Calculated properties

DFT-r2SCAN gives Rh (fcc) sigma-3 (112)[1-10] symmetric tilt grain boundary containing Ge (Rh substitutional site, 1.4 Å off the boundary plane, 1 solute/0.71 nm²) (remark: this method missed its lab check) a dopant or impurity segregation energy, bulk Rh substitutional site as zero (negative if trapped) of -0.34 eV.

rev-vdW-DF2 predicts that the antiparallel AbbA CbbC stacking of bilayer GaSe-prototype GaTe (stacking listed bottom to top, anions in uppercase) (remark: not checked against measurements) has a valence band edge referenced to the upper vacuum level of -5.071 eV and a conduction band minimum relative to the top vacuum level of -4.188 eV.